According to harmonic transition-state theory on RPBE//rev-vdW-DF2, IrCl* dissociation to Ir* and Cl* on Ir(111) at a preadsorbed N coverage of 3.9 nm⁻² (1.03 nm² surface supercell) has a log10 kf(200 °C) in s⁻¹ of -4.8, a log10 kf(300 °C) in s⁻¹ of -1.8, a log10 kf(400 °C) in s⁻¹ of 0.4 and a log10 of the backward rate constant in site⁻¹ s⁻¹ at 300 °C and unit coverages of 9.8. According to ωB97M-V//ωB97X-D3(BJ), the gas-phase dissociation PtCl2(cod) → PtCl(cod) + Cl (cod: 1,5-cyclooctadiene) (remark: not checked against measurements) has a BDE(0 K) of 3.63 eV. At the G0W0@ωB97X-D3(BJ)//ωB97X-D3(BJ) level, gaseous Rh(Me-amd)(C2H4)2 (name: (N,N'-dimethylacetamidinato)bis(ethylene)rhodium) (remark: not checked against measurements) shows a BE of occupied level 13 (levels counted from the highest, degeneracies grouped) of 13.9 eV, a BE of occupied level 14 (levels counted from the highest, degeneracies grouped) of 14.3 eV, a BE of occupied level 15 (levels counted from the highest, degeneracies grouped) of 14.4 eV, a BE of occupied level 16 (levels counted from the highest, degeneracies grouped) of 14.6 eV, a BE of occupied level 17 (levels counted from the highest, degeneracies grouped) of 15.1 eV and a BE of occupied level 18 (levels counted from the highest, degeneracies grouped) of 15.6 eV. At the DFT (PBEsol) level, a 4-atom Sb cluster on Al(111) (unreacted with the surface) (remark: the same calculation in r2SCAN+rVV10 missed its lab check) shows a ΔE(upright or heaped − flat-lying) of 0.63 eV. According to rev-vdW-DF2, the Ta_Nb defect 3.3 Å beneath the Si-terminated (10-12) surface of NbSi2 has a shortest Ta–Nb distance of 3.21 Å. At the r2SCAN + T-matrix and Boltzmann transport level, Br on As's site in zinc-blende InAs (F-43m) (charge +2, no free-carrier scattering) (remark: this method missed its lab check on dopants that give free carriers; the defect's scattering is probably a little low; the host's gap nearly or wholly closes in this functional) shows a lattice thermal conductivity (LTC) with 1 × 10^17 defects/cm^3 at T = 300 K of 24.1 W/m·K, a lattice thermal conductivity κL (300 K, 1e18 defects/cm³) of 23.8 W/m·K, a κL at 300 K with 1 × 10¹⁹ defects/cm³ of 21.1 W/m·K, a lattice thermal conductivity κL (300 K, 1e20 defects/cm³) of 12.7 W/m·K and a κph (T = 300 K, n_def = 1 × 10²¹ cm⁻³) of 5.51 W/m·K. At the HSE06 hybrid DFT level, a pair made of Nb substituting for Zr and Ga substituting for Zr in monoclinic ZrO2 (minimum-energy configuration at every charge state) (remark: the pair may not be bound; the supercell may bias an open shell's anisotropy; not checked against measurements) shows a formation energy shift per percent of tensile biaxial (001) strain, q = -2, at EF = EV of 12 meV/% and a rate of change of formation energy with axial tensile strain, stress applied along [100] only, charge -2, electron chemical potential at the valence band maximum of -56 meV/%. According to r2SCAN meta-GGA, a near-interface Si vacancy in Al2O3/Si(001) (3.0 Å into the Si from interface 2, the lower (001) face of Si against Al2O3, at a site bonded to 4 Si, Fermi level at the VBM of Si, against Si) (remark: one site in one model; a broken-symmetry spin state; not checked against measurements) has a formation energy (q = 0) of 4.15 eV.